DFT results

HSE06 gives a (101̄1)-oriented In₄Rh₂Ir surface (No. 166) (t_film = 11.5 Å) a calculated VBM–CBM gap of 0.0 eV.
PBEsol gives NiYSi (No. 109) a N(E) within ~0.4 eV of EF of 0.723 states/eV per atom.
HSE06 gives the (100) surface of RuB (Immm) (7.2 Å film) a N(E) within ~0.2 eV of EF of 0.375 states/eV per atom.
HISS gives a (100)-oriented NiSeO₃ surface (No. 62) (t_film = 11.7 Å) (remark: not the ground state) a conduction band minimum below the vacuum level of 3.8 eV.
r2SCAN predicts that Cu substituting for Ag in Mg3Ag2Ga9 (C2/m) (1 in 4) has a substitutional energy of -0.2 eV.
r2SCAN predicts that Rh substituting for Ir in Cs3IrO4 (I4/mmm) (1 in 4) has a lattice parameter along the a axis of 6.823 angstrom, a cell parameter along the c axis of 7.841 angstrom, an average distance from the dopant site to its 4 nearest neighbors of 1.861 angstrom and a relative change in mean atomic volume of -0.284 %.
PBEsol predicts that the neutral Se vacancy (VSe) (4-fold site) in PdCo₄Se₈ (No. 119) (26 atoms per supercell) has a N(E) within ~0.4 eV of EF of 0.676 states/eV per atom.
HSE06 gives the (100) surface of Ag2Al (C2/m) (19.8 Å film) a N(E) within ~0.2 eV of EF of 0.263 states/eV per atom.